[r²SCAN on r²SCAN+rVV10 geometries] clean m-HfO2(-111), O atom (bonded to H and C, and to Hf of the surface; donating an H bond to O) of intact adsorbed CF3COOH, coverage 0.76 per nm² (remark: at best metastable, as a reacted form is lower; a bond of the surface opens): Bader charge on O in the ground state = -1.22 e, Bader charge on O in the core-hole state, including the charge of the hole = -0.95 e, adsorbate Bader electron gain in the core-hole state (overstates charge transfer) = 0.30
[r²SCAN on r²SCAN+rVV10 geometries] α-cristobalite SiO2 (101) with silanol number αOH = 4.9 nm⁻² (single silanols), O atom (in C9H22O4V; bonded to H and V; accepting 2 H bonds from O, donating an H bond to O) of the adsorbed product of the step O-H* + VO(OiPr)3 → O-V(OH)(OiPr)3*, coverage 0.61 per nm² (remark: the product may have lower forms): Bader charge on O in the ground state = -1.24 e, Bader charge on O in the core-hole state, including the charge of the hole = -0.82 e, adsorbate Bader electron gain in the core-hole state (overstates charge transfer) = 0.16
[r²SCAN] monoclinic ZrO2 (P21/c), Ca on Zr's site next to Ta on Zr's site, charge -1, atom: O with 1 Ta at 1.86 Å, 1 Zr at 2.16 Å and 1 Ca at 2.26 Å, 1.9 Å from the defect: ground-state Bader charge of O = -1.21 e, change in O Bader charge relative to the perfect crystal = 0.09 e
[r²SCAN] ordered Hf0.5Zr0.5O2 (Pc), Sr_Hf-Ga_Hf complex, polar orthorhombic phase, Hf and Zr in alternate (001) planes, charge -3: Q_O (Bader, single atom at r = 3.0 Å from the defect centre) = -1.34 e, Q_O (Bader, single atom at r = 3.4 Å from the defect centre) = -1.32 e, Q_O (Bader, single atom at r = 3.5 Å from the defect centre) = -1.30 e, Q_O (Bader, single atom at r = 3.6 Å from the defect centre) = -1.33 e, Q_O (Bader, single atom at r = 3.8 Å from the defect centre) = -1.33 e, Q_O (Bader, single atom at r = 4.0 Å from the defect centre) = -1.32 e
[r²SCAN on r²SCAN+rVV10 geometries] amorphous Al2O3 with 7.2 F per nm², O atom (bonded to Ru, and to Al of the surface) of intact adsorbed RuO4, coverage 0.90 per nm² (remark: one small patch, and a learned potential made the glass; the surface is metastable, as it has a lower form; less sure, as electrons probably drifted into a level that the hole pulls down): Bader charge on O in the core-hole state, including the charge of the hole = -0.57 e, adsorbate Bader electron gain in the core-hole state (overstates charge transfer) = 0.49
[r²SCAN on r²SCAN+rVV10 geometries] bare rutile-phase TiO2 (110) substrate, surface O atom (bonded to H and 2 Ti; level with the adsorbate-free surface's top heavy atom) beside the adsorbed product of the step H2 → H* + H* (H2 dissociates at a bond to H), coverage 0.87 per nm² (remark: the product may have lower forms): Bader charge on O in the ground state = -1.27 e, Bader charge on O in the core-hole state, including the charge of the hole = -0.80 e